Computed values

Calculations on an In atom (with a share of the trapped electrons; neighbours O at 2.10, 2.19, 2.30, 2.37 and 2.59 Å; nearest metal In at 2.90 Å; 1.7 Å from the defect) at an O vacancy (charge 0; the missing O was bonded to 2 In and 1 Ga; nearest metals In at 1.7 Å, In at 1.8 Å, Ga at 2.2 Å, In at 3.6 Å and Zn at 3.8 Å) in amorphous In-Ga-Zn oxide (In:Ga:Zn = 10:1:1) with DFT (r2SCAN) (remark: a learned potential made the glass; it may ionize in a larger cell) yield a s-electron gain inside the atomic sphere vs. the same atom with no defect of 0.14.

With r²SCAN-D4//ωB97X-D3(BJ), we obtain for the gas-phase dissociative electron attachment e⁻ + SiHF2Cl → SiHFCl⁻ + F (remark: not checked against measurements) a thermochemical threshold at 0 K of 4.80 eV.

With r²SCAN+rVV10, we obtain for the band of the torsion of OH bonded to Si (one mode per cell) at the reacting site after the step O-H* + O-Hf(C5H5)(NMe2)2* → (O)2Hf(C5H5)(NMe2)* + HNMe2 (earlier: HfCp(NMe2)3 binds at O-H and loses NMe2 as HNMe2) on a-SiO₂ surface at a coverage of 4.1 OH/nm² (1.5 nm² surface cell) (remark: not checked against measurements; one small patch, and a learned potential made the glass; the product may have lower forms) an IR intensity per cell with the field normal to the surface of 14 km/mol.

With PBEsol on rescaled r²SCAN geometries, we obtain for the O-O pair (O off-centre on a vacant Ni site) in NiAl (Pm-3m) (CsCl type structure, 108-site supercell, 2.64 Å apart, on lattice sites 2.86 Å apart, sharing no host neighbours, one O beside 1 Ni and 4 Al, one O beside 4 Al) (remark: not checked against measurements; may include binding to the vacancy beside O; the interaction reaches far, so further shells and periodic images may matter) a binding energy of the complex (positive if association is favoured) of 1.196 eV.

Calculations on the isolated neutral Na–Re diatomic system (lowest state found, E_int/V_nn, with V_nn the nuclear repulsion energy) with scalar-relativistic r²SCAN (remark: not checked against measurements) yield a screening function at r = 0.6 Å of 0.0331, a screening function at r = 0.7 Å of 0.0222 and a screening function at r = 0.8 Å of 0.0156.

With r²SCAN+rVV10, we obtain for the etch step (*Si)2(*SiCl)SiCl + Br2(g) → (*Si)2SiBrCl + *SiBrCl (Br2 breaking the Si-Si dimer bond) on Si(100)-(2×1), with one Cl on each dimer atom (1.18 nm² cell) (remark: a ligand bridges two atoms, which the equation doesn't show) a length of the new Si-Br bond in the product (shorter of two) of 2.30 Å and a length of the new Si-Br bond in the product (longer of two) of 2.31 Å.

With RPBE//rev-vdW-DF2, we obtain for the step in which adsorbed MoF₂ and adsorbed H react to give adsorbed MoF and adsorbed HF on Mo(110) (remark: this method puts whole depositions too far uphill) a reaction energy at infinite separation of the adsorbed species of 1.61 eV.

Calculations on the reaction Ti(N(CH3)2)3Cp(g) + 3 Al(C2H5)3(g) → Al3Ti(s) + 3 CH3NCH2(g) + 23/2 C2H4(g) + 7/2 H2(g) with ωB97M-V with measured sublimation enthalpies and rev-vdW-DF2's formation energy of the solid (remark: this method missed its lab check) yield a Δ_rH(298 K) of 10.79 eV.

With r²SCAN-D4/SMD//B3LYP-D4, we obtain for the H₃PO₄ pathway for Si–O cleavage of the SiO_xN_y model cluster Si(NHSiH₃)₂(OH)-OSiH₃ in water (3 additional explicit water molecules, 1 M etchant, associative mechanism) (remark: this method missed its lab check) a free energy of activation ΔG_act (25 °C, max. rise from reactants or any prior minimum) of 57.8 kJ mol⁻¹ and a common logarithm of the transition-state theory (TST) rate per bond per second in 1 molar etchant at 25 °C of 2.7.

With r²SCAN+rVV10, we obtain for BCl3 adsorbed on bare Ni(111) (coverage 1.20 per nm², intact) (remark: at best metastable, as a reacted form is lower in r2SCAN+rVV10) a shortest bond from adsorbate Cl to surface Ni of 2.33 angstrom, a shortest bond from adsorbate B to surface Ni of 2.17 angstrom and a largest Δd(B-Cl) on adsorption of 0.156 angstrom.

Calculations on one Cl2 molecule in organosilicate glass (SiCOH) with one methyl group to three Si (modelled as Si30C10O55H30) (at one cell's bottleneck, centred 1.52 Å from the nearest atom of the undisturbed glass, closest contact Cl to H 2.46 Å, at the transition state) with r²SCAN+rVV10 (remark: the glass is a bond-switching model; a lower path may be missing) yield a largest harmonic wavenumber of the guest species with the host immobilized of 550 cm^-1, a harmonic vibrational frequency of the guest's 2nd highest mode with the glass atoms frozen of 160 cm^-1, a 3rd highest harmonic frequency of the guest (host atoms fixed) of 150 cm^-1, an ω_harm of the guest (4th highest mode, fixed host) of 90 cm^-1 and an ω_harm of the guest (5th highest mode, fixed host) of 50 cm^-1.

With B2GP-PLYP-D3(BJ)//ωB97X-D3(BJ), we obtain for the gas-phase dissociative electron attachment e⁻ + SeMeCl → SeCl + CH3⁻ (remark: not checked against measurements) a thermochemical threshold at 0 K of 2.58 eV.

With r²SCAN-D4//ωB97X-D3(BJ), we obtain for the appearance of F⁺ from gaseous AlOF₂ under electron impact (co-products: AlOF + 2 e⁻) (remark: not checked against measurements) a thermochemical threshold at 0 K of 22.54 eV.

Calculations on Ir_Ru at the ISF on the (111) plane in ruthenium (Ru) (Fm-3m) with PBEsol on rescaled r²SCAN geometries (VASP) (remark: not checked against measurements) yield a ΔE_seg (site adjacent to the fault plane, nearest position, negative = segregation favored) of 0.180 eV and an E_seg at the most stable site near the fault, negative for binding of -0.001 eV.

Calculations on Mo substituting for one Si atom at a depth of 2.5 Å in Ni/Si-terminated NiSi(111) (lattice parameters b < a < c) with rev-vdW-DF2 (remark: a whole plane shifted sideways, so it may depend on the slab's size) yield a h_Mo above the clean-surface top atomic plane of -1.80 angstrom, an off-site relaxation distance of molybdenum of 0.80 angstrom, a Mo–Ni nearest-neighbour distance of 2.38 angstrom, a Mo–Si nearest-neighbour distance of 2.56 angstrom, a Mo Bader charge of 0.55 e and a largest shift in a host atom's position of 0.83 angstrom.

Calculations on silicon (space group Fd-3m) substitutionally doped with thallium to 7.7×10²⁰ atoms/cm³ (1.56 atomic percent) (periodically repeated neutral dopants, lattice constants fixed at the undoped r2SCAN values, no SOC) with TASK on r²SCAN geometries (remark: the same calculation in HSE06 missed its lab check) yield a Drude effective mass for an equal density of holes in the rigid bands of the undoped host of 0.332 m₀ and an unscreened plasma energy E_p for an equal density of holes in the frozen band structure of the undoped crystal of 1.79 eV.

With r²SCAN+rVV10 on r²SCAN geometries, we obtain for interstitial Rh in amorphous Al₂O₃ (charge q = +1, average of all cells) (remark: not checked against measurements; a learned potential made the glass; a lower path may be missing) a migration barrier over 10 Å from the lowest-energy site of 2.85 eV.

Calculations on Pb at the Si position in 4H-silicon carbide (4H polytype, Si(h) site, q = 0, defect concentration 1×10²⁰ cm⁻³) with PBEsol (partly with r²SCAN force constants) + T-matrix and Boltzmann transport (remark: the same calculation in r2SCAN missed its lab check; from a small supercell, whose images affect the defect strongly) yield an average phonon-defect scattering rate at 2 THz of 9.0 ns⁻¹, an average phonon-defect scattering rate at 3 THz of 560 ns⁻¹, an average phonon-defect scattering rate at 4 THz of 240 ns⁻¹, an average phonon-defect scattering rate at 6 THz of 62 ns⁻¹, an average phonon-defect scattering rate at 8 THz of 65 ns⁻¹ and an average phonon-defect scattering rate at 12 THz of 70 ns⁻¹.

Calculations on H_i point defect near the interface of a-HfO₂ on a-InGaZnO₄ (d = 1.0 Å from interface 1 into a-InGaZnO₄, bonding: 1 O (q = +1), 1 In + 1 Zn (q = -1)) with hybrid DFT (HSE06) (remark: one site in one model; one charge is only metastable; the glass itself may hold the carrier; this method missed its lab check) yield a trap energy E_T − E_V for the +1/-1 transition, with respect to the a-InGaZnO₄ valence band of 3.41 eV, an E_C − E_t (+1/-1, a-InGaZnO₄) of -0.79 eV, a trap energy E_T − E_V for the +1/-1 transition, with respect to the a-HfO₂ valence band of 3.15 eV and an E_C − E_t (+1/-1, a-HfO₂) of 2.40 eV.

Calculations on an O atom (neighbours Zn at 2.05 Å (which has 4 O), In at 2.15 Å (6 O), In at 2.21 Å (5 O), In at 2.27 Å (6 O); 2.4 Å from the defect) at an O vacancy (charge +2; the missing O was bonded to 4 In; nearest metals In at 2.2 Å, In at 2.4 Å, In at 2.4 Å, In at 2.4 Å and Zn at 3.6 Å) in In-Ga-Zn oxide (amorphous, 5:1:3 metal atomic ratio) (1 eV smearing, energy calibration from the experimental ZnO peak position) with r²SCAN with a full core hole (remark: such values missed their lab check; a learned potential made the glass) yield a leading-edge position of the O K-edge XAS at σ_abs = 0.25 Mb of 531.74 eV, an absorption-weighted mean photon energy ⟨E⟩ at the O K edge from 528 to 548 eV of 537.89 eV, an O K-edge NEXAFS peak position (1st of 3) of 533.4 eV, an E_peak (O K-edge XAS, 2nd of 3 peaks) of 537.6 eV and an O K-edge absorption peak energy (3rd of 3 peaks) of 546.6 eV.

Calculations on a 3-layer stack of MoSi2N4 in AbBcBbA BcCaCcB AbBcBbA stacking (site order: bottom to top, uppercase = anion) with rev-vdW-DF2 (remark: not checked against measurements) yield a VBM relative to the vacuum level above of -5.557 eV and a CBM energy referenced to the top-surface vacuum level of -3.968 eV.

With transition-state theory with Eckart tunneling on ωB97M-V//ωB97X-D3(BJ), we obtain for ZrF₄ + Si₂H₆ → Zr(SiH₃)F₃ + SiH₃F (silylation, gas phase) (remark: not checked against measurements) a log10(k_∞/cm³ molecule⁻¹ s⁻¹) at 100 °C of -33.3, a log10(k_∞/cm³ molecule⁻¹ s⁻¹) at 200 °C of -29.1, a log10(k_∞/cm³ molecule⁻¹ s⁻¹) at 300 °C of -26.4 and a log10(k_∞/cm³ molecule⁻¹ s⁻¹) at 400 °C of -24.5.

Calculations on Cd at the Si position in β-silicon nitride (P6₃/m) (defect charge of -2) with DFT (r2SCAN) (remark: such values missed their lab check; the frozen core may make Si's shifts 10 to 20% too large) yield a silicon 2p initial-state chemical shift in binding energy, referenced to the perfect lattice and averaged over the 2 atoms in the lower-valued of 2 distinct sets lying 3.0 Å from the centre of the defect of -1.48 eV, an initial-state Si 2p core-level shift (CLS, binding-energy scale) from pristine bulk for one atom in the shell 3.0 Å from the defect center, higher in value of the shell's 2 site classes of -1.40 eV, a mean initial-state Si 2p binding energy shift of 2 atoms at 3.1 Å from the defect centre, relative to the pristine crystal of -1.39 eV and a mean initial-state Si 2p binding energy shift of 3 atoms at 3.2 Å from the defect centre, relative to the pristine crystal of -1.46 eV.

Calculations on the gas-phase silylation Cu(dmap)2 + SiH4 → Cu(SiH3)(dmap) + Hdmap (Hdmap: 1-dimethylamino-2-propanol, dmap: 1-dimethylamino-2-propoxide) with PBE0-D3(BJ)//ωB97X-D3(BJ) (remark: not checked against measurements; the saddle lies below the separated products) yield a doublet TS enthalpy relative to isolated reactants (T = 298 K) of 74.0 kJ mol⁻¹.